Calculated properties

Task: estimate the RPBE//rev-vdW-DF2 result for the reaction Ir(C2H4)2(Cp)* → Ir(C2H4)2* + (Cp)* on Ir(111) precovered with 5.6 CO per nm² (1.61 nm² cell) (remark: the clean surface's value is doubtful; DFT didn't follow the whole path).
Answer: energy of the transition state less that on the clean surface, both relative to the gas 1.04 eV

Q: What does HSE06 + one-dimensional multiphonon theory give for the vacancy-Ge pair (V_Si–Ge_Si) in 4H-silicon carbide (on the hexagonal site of Si and the hexagonal site of Si, net spin 2 μB at charge 0 and 3 μB at charge -1, in a metastable form at charge 0) (remark: the same atoms are lower as another defect; may be a broken-symmetry spin state; the pair isn't bound at some charges; other routes probably dominate; such values missed their lab check badly, and real capture can be far faster)?
A: The direct multiphonon capture cross-section at 300 K (hole capture at charge -1) is 3.5e-19 cm², the direct multiphonon capture cross-section at 150 K (hole capture at charge -1) is 4e-19 cm², the direct multiphonon capture cross-section at 450 K (hole capture at charge -1) is 5.4e-19 cm², the direct multiphonon capture coefficient at 300 K (hole capture at charge -1) is 3.2e-12 cm³/s and the activation energy of the capture cross-section near 300 K (hole capture at charge -1) is 0.01 eV.

Task: estimate the PBEsol result for the band of the scissor of BH2 bonded to B (one mode per cell) at the reacting site after the step Si-H* + B2H6 → Si-B2H5* + H2 on H/Si(100)-(2×1) at 1 ML coverage (one H on each dimerized Si) (1.2 nm² cell) (remark: not checked against measurements; the product may have lower forms; rough, from few k-points).
Answer: infrared intensity (per cell, summed over both in-plane directions) 45 km/mol

Task: estimate the LDA result for perovskite BaZrO₃ with 1 Ba replaced by Na and 1 O by F in a supercell of 8 formula units (lowest arrangement found, stress-free, space group Amm2, pseudocubic axes a ≤ b ≤ c) (remark: not checked against measurements; its symmetry isn't settled).
Answer: lattice constant a 4.133 Å, lattice constant b 4.133 Å, lattice constant c 4.146 Å, volume per formula unit 70.83 Å³, mean bond angle at the anions that join octahedra 169.0 degrees and largest deviation of a cell angle from 90° 0.1 degrees

Q: What does r2SCAN+rVV10 give for the band of the skeletal bend at N bonded to two C and Ga (mixed with the Ga-N stretch of N bonded to two C and Ga; skeletal bend at Ga bonded to four N; one mode per cell) at the reacting site after the step SiMe3(NMe2) → SiMe3* + NMe2* on bare GaN(10-10) (1.0 nm² cell) (remark: not checked against measurements; the product may have lower forms)?
A: The infrared intensity (per cell, field normal to the surface) is 4.8 km/mol.

Q: What does r²SCAN give for wurtzite GaN with 8.33% Be and 8.33% Si on the cation sublattice (stress-free, one quasi-random Ga40Be4Si4N48 cell, uniform polarization reversal through the layered hexagonal structure) (remark: not checked against measurements)?
A: The switching barrier is 463.3 meV per formula unit, the energy of the reversed state relative to the start, with the dopants left in place is -2.0 meV per formula unit and the spontaneous polarization (half the charge switched along c) is 137.1 μC/cm².

Q: What does ωB97M-V without VV10//ωB97X-D3(BJ) give for gaseous La(OAc)3 (name: tris(acetato)lanthanum) (remark: not checked against measurements)?
A: The mean static electronic polarizability is 18.8 Å³.

Task: estimate the HSE06 result for a vacant As site close to the coherent, pseudomorphic In₀.₅Ga₀.₅P/GaAs(001) interface (4.9 Å into the GaAs from interface 1, at a site bonded to 4 Ga) (remark: one site in one model; a metastable level; this method missed its lab check).
Answer: transition level above valence band of In0.5Ga0.5P (+1/0) 1.11 eV, transition level below conduction band of In0.5Ga0.5P (+1/0) 0.65 eV, transition level above valence band of GaAs (0/-1) 0.65 eV, transition level below conduction band of GaAs (0/-1) 0.60 eV, transition level above valence band of In0.5Ga0.5P (0/-1) 1.00 eV and transition level below conduction band of In0.5Ga0.5P (0/-1) 0.75 eV

Q: What does r2SCAN+rVV10 give for a top Y atom (originally bonded to 8 F) carrying 1 Br (the surface has 1 F fewer) on YF₃(010) surface (1.66 nm² cell)?
A: The Bader charge of the Y atom is 2.39 e, the outward displacement of the Y atom is -0.01 Å, the length of the Y atom's shortest bond to the surface is 2.22 Å and the number of the Y atom's remaining bonds to the surface is 7.

Task: estimate the r²SCAN result for Li on Be's site next to a vacancy of O in wurtzite BeO in P63mc (charge +1) (remark: such values missed their lab check, which had only other elements; functionals differ on Be's initial-state shifts).
Answer: initial-state Be 1s binding-energy shift from the perfect crystal (mean over 2 atoms 2.5 Å from the defect's centre) 1.13 eV, initial-state Be 1s binding-energy shift from the perfect crystal (one atom 2.6 Å from the defect's centre) 1.06 eV, initial-state Be 1s binding-energy shift from the perfect crystal (mean over 2 atoms 2.8 Å from the defect's centre) 0.19 eV and initial-state Be 1s binding-energy shift from the perfect crystal (mean over 2 atoms 3.4 Å from the defect's centre) 0.06 eV

Q: What does r2SCAN on r2SCAN+rVV10 geometries give for the reaction P-O + H2S → P-SH + H-O of one molecule with one P-O bond in phosphosilicate glass (P/Si molar ratio 0.125, simulated as Si₃₂P₄O₇₄) (at one 1.59 Å bond picked for a low transition state and for a low product, with the attacked P bonded to 4 O, and the leaving O to 1 P and 1 Si at an angle of 136° to the bond) (remark: not checked against measurements; the glass is a bond-switching model)?
A: The energy of the molecule beside the bond before it reacts (relative to the free gas and the empty glass) is -0.02 eV.

Q: What does r²SCAN give for V_As + H near the Al₂O₃/In₀.₅Ga₀.₅As(001) interface with cation termination (2.0 Å into the In0.5Ga0.5As from interface 1, the upper cation-terminated (001) face of In0.5Ga0.5As against Al2O3) (remark: one site in one model; one charge is only metastable; the passivant doesn't stay bonded at the defect; includes a wider rearrangement of the stack; the same calculation in HSE06 missed its lab check)?
A: The transition level above valence band of In0.5Ga0.5As (0/-2) is 1.08 eV.

Q: What does PBEsol give for the band of the Si-O stretch of OH bonded to Si (mixed with the bend of OH bonded to Si; motion of the slab's own bonds; the higher in wavenumber of 2 such; 6 modes per cell) at the reacting site before the step O-HfCl3* + Me2NNH2 → O-HfCl2(NHNMe2)* + HCl (earlier: HfCl4 binds at O-H and loses Cl as HCl) on α-cristobalite SiO₂(101) with a single-silanol density of 4.9 nm⁻² (1.6 nm² cell) (remark: not checked against measurements; rough, from few k-points)?
A: The infrared intensity (per cell, summed over both in-plane directions) is 480 km/mol.

Q: What does r2SCAN + T-matrix give for N incorporated on the P sublattice in zincblende indium phosphide (neutral) (remark: not checked against measurements)?
A: The lowest resonant phonon-scattering frequency (sharp or broad, from the scattering phase shifts) is 2.9 THz.

Task: estimate the HSE06 on r2SCAN geometries result for an O atom (bonded to 3 Ga at 1.83 to 2.04 Å) (the higher in coupling of 2 such) in amorphous oxide of In and Ga in the atomic ratio 1:5 (defect-free, quenched sample 3) (remark: such values missed their lab check; a learned potential made the glass).
Answer: quadrupole coupling C_Q of ¹⁷O 6.20 MHz

Task: estimate the LAK on r2SCAN geometries result for an O atom (bonded to 1 In and 2 Ga; to 2 In and 1 Ga without the defect; 2.87 Å from the defect) at an O vacancy holding two H (charge +2; as one H on metal and a hydroxyl; the missing O was bonded to 2 In and 2 Zn; nearest metals In at 2.1 Å, In at 2.1 Å, Zn at 2.2 Å, Zn at 2.5 Å and Ga at 3.4 Å) in amorphous InGaZnO4 (cooled at 3 K/ps) (remark: such values missed their lab check; a learned potential made the glass).
Answer: quadrupole coupling C_Q of ¹⁷O 4.38 MHz

Q: What does HISS give for In_P near the Al₂O₃/InP(001) interface with In termination of the InP (7.8 Å into the InP from interface 2, the lower cation-terminated (001) face of InP against Al2O3, at a site bonded to 4 In) (remark: one site in one model; shallow levels aren't counted; includes a wider rearrangement of the stack; its depth differs with its charge)?
A: The stable charge with the Fermi level at the VBM of InP is 4 e and the stable charge with the Fermi level at the CBM of InP is -2 e.

Task: estimate the HSE06 on r2SCAN geometries result for an O atom (bonded to 1 In and 3 Zn; 3.10 Å from the defect) at an O vacancy (charge 0; the missing O was bonded to 1 In and 3 Zn; nearest metals In at 1.7 Å, Zn at 1.8 Å, Zn at 2.1 Å, Zn at 2.5 Å and In at 3.3 Å) in amorphous oxide of In and Zn in the atomic ratio 1:3 (remark: such values missed their lab check; a learned potential made the glass; it may ionize in a larger cell).
Answer: quadrupole coupling C_Q of ¹⁷O -1.85 MHz

Q: What does HSE06+rVV10 on r2SCAN+rVV10 geometries give for one Zr atom on free-standing monolayer 1H-MoTe2 with O in place of one Te of the upper face (remark: the same calculation in r2SCAN+rVV10 missed its lab check)?
A: The energy relative to the free atom (at the transition state for passing through) is -2.46 eV and the energy relative to an adatom on the pristine sheet (at the transition state for passing through) is 0.12 eV.

Q: What does HSE06 ΔSCF on r2SCAN+rVV10 geometries give for an N atom (in NH2; bonded to 2 H, and to Ga of the surface) of the adsorbed product of the step NH3 → NH2* + H* (NH3 dissociates at a bond to H) on clean (110) surface of GaAs (coverage 0.74 per nm²) (remark: not checked against measurements; the product may have lower forms)?
A: The core-level N 1s binding-energy shift (relative to N bonded to 3 H in gaseous NH3) is -3.70 eV.

Task: estimate the HSE06 result for a-In₂O₃:Cl_i (at a site where it rests at charge -1 as a chloride ion, with Cl bonded to In at 2.62 Å, In at 2.68 Å, In at 2.88 Å, Fermi level at the conduction band minimum, against ½Cl2) (remark: a learned potential made the glass; not checked against measurements; one site in one model; a lower form exists; includes a lasting rearrangement of the glass).
Answer: formation energy (charge -1) -0.05 eV

Task: estimate the HSE06 result for Co incorporated on the B sublattice in boron nitride in F-43m, No. 216 (charge 0, spin 1, about Cs symmetry, nucleus: B with 4 N at 1.53 to 1.58 Å, 2.6 Å from the atom with the most spin, mean of 2 alike) (remark: in a test radical the isotropic part was over 25% off the all-electron value).
Answer: isotropic ¹¹B hyperfine coupling a 1.61 MHz and axial ¹¹B hyperfine coupling b (A∥ = a + 2b) 1.31 MHz

Q: What does CCSD(T)//ωB97X-D3(BJ) give for the removal of one chlorine atom from an isolated Ti(GeH₃)Cl₃ molecule to leave Ti(GeH₃)Cl₂ (remark: not checked against measurements; some of this molecule's thresholds have a large triples correction)?
A: The bond dissociation energy at 0 K is 4.39 eV.

Q: What does RPBE on r2SCAN geometries give for an Li atom inserted into amorphous Ti₃₅Al₁₅N₅₀ (relaxed from the largest voids, mean over sites) (remark: not checked against measurements; a learned potential made the glass)?
A: The solution energy (against bulk Li) is -0.42 eV.